Within r²SCAN, Li3Sr3Cd [Imm2] is found to have a density of 2.61 g/cm³, an energy above competing phases of 31 meV/atom and a states at Fermi level of 0.69 per eV per atom.
Within vdW-DF-cx, SbPO4 (antimony phosphate) [P21/c] is found to have a density of 4.47 g/cm³ and an energy above competing phases of -68 meV/atom. When SbPO4 (P21/m) is measured, the density is 4.45 g/cm³ (X-ray density).
Within r²SCAN, Rh2SnAs [P-6m2] is found to have a density of 9.43 g/cm³, an energy above competing phases of 139 meV/atom, a cohesive energy of 4.69 eV/atom and a states at Fermi level of 0.46 per eV per atom.
Within r²SCAN+rVV10, YMoB4 [Pbam] is found to have a density of 5.99 g/cm³, an energy above competing phases of -42 meV/atom and a cohesive energy of 6.61 eV/atom.
Within r²SCAN+rVV10, InSnTe [R-3m] is found to have a density of 5.58 g/cm³, an energy above competing phases of 16 meV/atom and a cohesive energy of 3.15 eV/atom.
Within r²SCAN+rVV10, β-lithium sulfate [P21/c] is found to have a density of 2.28 g/cm³, an energy above competing phases of -135 meV/atom and a cohesive energy of 4.60 eV/atom. Experimentally, it has a density of 2.21 g/cm³ (α, monoclinic).
NaPt4Ge2 [P42/mnm] was studied in r²SCAN, where its density equals 13.23 g/cm³, its energy above competing phases equals 3 meV/atom, its cohesive energy equals 5.00 eV/atom and its states at Fermi level equals 0.31 per eV per atom.
La2Cu2O5 [Pbam] was studied in r²SCAN+U, where its density equals 7.17 g/cm³ and its energy above competing phases equals 18 meV/atom.
Within r²SCAN, ZrNbN2 [P4/mmm] is found to have a density of 7.74 g/cm³, an energy above competing phases of 134 meV/atom, a cohesive energy of 6.92 eV/atom and a states at Fermi level of 0.44 per eV per atom.
half-Heusler MgPdSb [F-43m] was studied in r²SCAN, where its density equals 6.69 g/cm³, its energy above competing phases equals -50 meV/atom and its states at Fermi level equals 0.41 per eV per atom.
LaMnSbO6 [P-31c] was studied in r²SCAN, where its density equals 5.75 g/cm³, its energy above competing phases equals -40 meV/atom and its cohesive energy equals 5.40 eV/atom.
Within r²SCAN, 3R-CaSi2 [R-3m] is found to have a density of 2.38 g/cm³, an energy above competing phases of -16 meV/atom, a cohesive energy of 4.24 eV/atom and a states at Fermi level of 0.22 per eV per atom. When CaSi2 (C12, R-3m) is measured, the density is 2.5 g/cm³.
Within r²SCAN+rVV10, MgInAlS4 [P4122] is found to have a density of 3.46 g/cm³, an energy above competing phases of 30 meV/atom and a cohesive energy of 4.13 eV/atom.
LuVO3 perovskite was studied in r²SCANh, where its density equals 8.37 g/cm³ and its energy above competing phases equals -25 meV/atom.
rock-salt scandium bismuthide was studied in r²SCAN+rVV10, where its density equals 7.88 g/cm³, its energy above competing phases equals 6 meV/atom, its cohesive energy equals 4.24 eV/atom and its states at Fermi level equals 0.16 per eV per atom.
Within r²SCAN, Y3AsO7 [Cmcm] (spin-restricted) is found to have a density of 5.53 g/cm³ and a cohesive energy of 6.35 eV/atom.
BiMoO4 [Pna21] was studied in r²SCAN, where its density equals 7.58 g/cm³, its energy above competing phases equals 53 meV/atom and its cohesive energy equals 5.00 eV/atom.
Within r²SCAN, ordered Mg0.5Hg0.5Se [I-42d] is found to have a density of 5.73 g/cm³, an energy above competing phases of 17 meV/atom and a cohesive energy of 2.66 eV/atom.
Within r²SCAN+rVV10, MgGa2Se2S2 [R-3m] is found to have a density of 4.07 g/cm³, an energy above competing phases of -12 meV/atom and a cohesive energy of 3.82 eV/atom.
Within r²SCAN, Hf2Nb2C3 [C2/m] is found to have a density of 10.23 g/cm³, an energy above competing phases of 20 meV/atom, a cohesive energy of 7.77 eV/atom and a states at Fermi level of 0.30 per eV per atom.
Within r²SCAN, Dy5Ru2Bi [I4/mcm] is found to have a density of 10.00 g/cm³, an energy above competing phases of 19 meV/atom and a states at Fermi level of 0.84 per eV per atom.
CaCu3Fe2Sb2O12 [Pn-3] was studied in r²SCAN+U, where its density equals 6.10 g/cm³ and its energy above competing phases equals 9 meV/atom.
Hg2ZnTe3 [Imm2] was studied in r²SCAN+rVV10, where its density equals 7.27 g/cm³, its energy above competing phases equals 6 meV/atom and its cohesive energy equals 2.06 eV/atom.
Within r²SCAN+U, Ag2V2O7 [C2/c] is found to have a density of 4.19 g/cm³ and an energy above competing phases of 38 meV/atom.
Within r²SCAN+rVV10, MgAl2S4 (magnesium thioaluminate) [R-3m] is found to have a density of 2.39 g/cm³, an energy above competing phases of 38 meV/atom and a cohesive energy of 4.46 eV/atom.
Within PBEsol, Ca7Sb3N2 [I4/mmm] is found to have a density of 3.88 g/cm³, an energy above competing phases of 31 meV/atom and a states at Fermi level of 0.28 per eV per atom.
Y6VO12 [R-3] was studied in r²SCAN, where its density equals 5.17 g/cm³, its energy above competing phases equals 99 meV/atom, its cohesive energy equals 6.83 eV/atom and its states at Fermi level equals 0.45 per eV per atom.
Within rev-vdW-DF2, Sb2S3 (antimony trisulfide) [R-3m] is found to have a density of 4.62 g/cm³. When Sb2S3 (stibnite, Pnma) is measured, the density is 4.63 g/cm³ (calculated from X-ray cell).
HfCu4Ag [F-43m] was studied in r²SCAN, where its density equals 10.96 g/cm³, its energy above competing phases equals -21 meV/atom, its cohesive energy equals 4.30 eV/atom and its states at Fermi level equals 0.58 per eV per atom.
Within r²SCAN, Nb5Si3 (pentaniobium trisilicide) [I4/mcm] is found to have a density of 7.07 g/cm³, an energy above competing phases of -61 meV/atom, a cohesive energy of 6.49 eV/atom and a states at Fermi level of 0.37 per eV per atom. As measured, it has a density of 7.2 g/cm³ (α).
Within r²SCAN+rVV10, RbCdScTe3 [Cmcm] is found to have a density of 5.21 g/cm³, an energy above competing phases of 16 meV/atom and a cohesive energy of 3.45 eV/atom.
Within r²SCAN, Ti3O5 (trititanium pentoxide) [C2/m] is found to have a density of 4.04 g/cm³, an energy above competing phases of 11 meV/atom, a cohesive energy of 6.75 eV/atom and a states at Fermi level of 0.30 per eV per atom. Experimentally, it has a density of 4.24 g/cm³ (298 K) and a cohesive energy of 6.5978 eV per atom (monoclinic, 0 K).